First-principles data

Formula	Symmetry	System	Method	Strain energy [meV atom⁻¹]	Uniaxial stress σ (positive in tension) [GPa]
CdZnTe2	P3m1	-0.8% uniaxial strain along [1-100]	SevenNet-l3i5 (machine-learned potential)	0.242	-0.291